Computed values

compound	space group	system	method	volume [Å³/atom]
tetragonal WZrTe8	P422	-2% biaxial strain in the (110) plane	PET-MAD-S 1.6 (machine-learned potential)	29.8